DFT results

formula  symmetry  case  theory  result  observed
AcRhO3  Pm-3m  -  r2SCAN  mass per unit volume 9.70 g/cc; energy above the convex hull of competing phases 110 meV per atom; cohesive energy 5.74 eV/atom; total DOS at the Fermi energy 0.30 per eV per atom  -
Mo2CrB6  R-3m, #166  -  r2SCAN  mass per unit volume 6.54 g/cc; energy above the convex hull of competing phases -6 meV per atom; cohesive energy 6.19 eV/atom; total DOS at the Fermi energy 0.20 per eV per atom  -
InSnBSe5  P3, #143  -  r2SCAN+rVV10  mass per unit volume 5.42 g/cc; energy above the convex hull of competing phases 49 meV per atom; cohesive energy 3.63 eV/atom  -
Sr3Au2O4  Pnnm, #58  -  r2SCAN  mass per unit volume 7.20 g/cc; energy above the convex hull of competing phases 74 meV per atom; cohesive energy 4.65 eV/atom  -
Ti6IrCu  P4/mmm  -  r2SCAN  mass per unit volume 7.11 g/cc; energy above the convex hull of competing phases 98 meV per atom; cohesive energy 5.14 eV/atom; total DOS at the Fermi energy 0.96 per eV per atom  -
NiGeWO6  P-421m, #113  -  r2SCAN+U  mass per unit volume 7.40 g/cc; energy above the convex hull of competing phases 50 meV per atom  -
TiSi3  I4/mmm, #139  -  r2SCAN  mass per unit volume 3.98 g/cc; energy above the convex hull of competing phases 371 meV per atom; cohesive energy 4.71 eV/atom; total DOS at the Fermi energy 0.49 per eV per atom  -
SrGeO2  Cc, #9  -  r2SCAN  mass per unit volume 4.74 g/cc; energy above the convex hull of competing phases 243 meV per atom; cohesive energy 5.00 eV/atom  -
CoSnGe  P21, #4  -  r2SCAN  mass per unit volume 6.73 g/cc; energy above the convex hull of competing phases 68 meV per atom; cohesive energy 3.96 eV/atom; total DOS at the Fermi energy 0.09 per eV per atom  -
RuO(NO3)2  Cmcm, #63  -  r2SCAN+rVV10  mass per unit volume 3.33 g/cc; energy above the convex hull of competing phases 58 meV per atom; cohesive energy 4.08 eV/atom  -
tetragonal Ba2YCu3O6  -  -  r2SCAN  mass per unit volume 6.13 g/cc; cohesive energy 5.21 eV/atom  density 6.19 g/cm³ (tetragonal oxygen-defect perovskite, single crystal, X-ray density from cell, single-crystal X-ray diffraction)
Ta9N8  P-6m2  -  r2SCAN  mass per unit volume 14.92 g/cc; energy above the convex hull of competing phases 182 meV per atom; cohesive energy 7.59 eV/atom; total DOS at the Fermi energy 0.38 per eV per atom  -
NaMoSi2O6  C2/c, #15  -  r2SCAN  mass per unit volume 4.07 g/cc; energy above the convex hull of competing phases 16 meV per atom; cohesive energy 5.90 eV/atom  -
SbAsSe4  P21/c, #14  -  r2SCAN+rVV10  mass per unit volume 5.36 g/cc; energy above the convex hull of competing phases 11 meV per atom; cohesive energy 2.94 eV/atom  -
LiHf4As3  P-31m, #162  -  r2SCAN  mass per unit volume 10.99 g/cc; energy above the convex hull of competing phases 177 meV per atom; cohesive energy 5.26 eV/atom; total DOS at the Fermi energy 0.65 per eV per atom  -
Ti5NiN  C2/m  -  r2SCAN  mass per unit volume 5.27 g/cc; energy above the convex hull of competing phases 17 meV per atom; cohesive energy 5.44 eV/atom; total DOS at the Fermi energy 0.66 per eV per atom  -
C15 ZrCo2  Fd-3m, #227  -  r2SCAN  mass per unit volume 8.29 g/cc; cohesive energy 5.26 eV/atom; total DOS at the Fermi energy 0.626 per eV per atom  density 8.46 g/cm³
nickel orthosilicate  Pnma, #62  -  r2SCAN+U  mass per unit volume 4.89 g/cc  density 4.923 g/cm³ (olivine, 298 K, X-ray)
Co2NiIn7  I4/mmm, #139  -  r2SCAN  mass per unit volume 8.25 g/cc; energy above the convex hull of competing phases 30 meV per atom; cohesive energy 3.13 eV/atom; total DOS at the Fermi energy 0.34 per eV per atom  -
Bi2Al4O8(O2)  Pnma, #62  treated as non-magnetic  r2SCAN+rVV10  mass per unit volume 6.16 g/cc; cohesive energy 5.52 eV/atom  -
CaReO3  Pnma, #62  -  r2SCAN  mass per unit volume 7.78 g/cc; energy above the convex hull of competing phases 44 meV per atom; cohesive energy 5.94 eV/atom  -
YBeSiBO6  P-1, #2  -  r2SCAN  mass per unit volume 4.30 g/cc; energy above the convex hull of competing phases 116 meV per atom; cohesive energy 6.66 eV/atom  -
Y2BiO5  P21/c, #14  -  r2SCAN+rVV10  mass per unit volume 6.70 g/cc; energy above the convex hull of competing phases 17 meV per atom; cohesive energy 6.10 eV/atom  -
CoIrO3  Pmn21  -  r2SCAN+U  mass per unit volume 8.98 g/cc; energy above the convex hull of competing phases 25 meV per atom; total DOS at the Fermi energy 0.30 per eV per atom  -
MgCdSi  P6/mmm, #191  -  r2SCAN  mass per unit volume 4.76 g/cc; energy above the convex hull of competing phases 305 meV per atom; cohesive energy 2.28 eV/atom; total DOS at the Fermi energy 0.37 per eV per atom  -
Zr2AuIn2  P-4m2  -  r2SCAN  mass per unit volume 8.90 g/cc; energy above the convex hull of competing phases 137 meV per atom; cohesive energy 4.33 eV/atom; total DOS at the Fermi energy 0.44 per eV per atom  -
IF3  Pnma  -  r2SCAN+rVV10  mass per unit volume 4.43 g/cc; energy above the convex hull of competing phases 131 meV per atom; cohesive energy 2.45 eV/atom  -
Al4O5  C2/c  -  r2SCAN  mass per unit volume 3.14 g/cc; energy above the convex hull of competing phases 151 meV per atom; cohesive energy 6.09 eV/atom  -
TmCrGe  Pnma, #62  -  r2SCAN  mass per unit volume 8.37 g/cc; energy above the convex hull of competing phases -16 meV per atom; total DOS at the Fermi energy 0.18 per eV per atom  -
Ga3Br5  Pmmn, #59  -  r2SCAN+rVV10  mass per unit volume 4.10 g/cc; energy above the convex hull of competing phases 25 meV per atom; cohesive energy 2.82 eV/atom  -
Cu2HgO4  P42/mmc, #131  -  r2SCAN+rVV10  mass per unit volume 7.11 g/cc; cohesive energy 3.33 eV/atom  -
GeSb4Te4  P-3m1  -  r2SCAN+D4  mass per unit volume 6.35 g/cc; energy above the convex hull of competing phases 25 meV per atom; total DOS at the Fermi energy 0.03 per eV per atom  GeSb4Te4 (trigonal): density 6.507 g/cm³ (calculated from X-ray cell)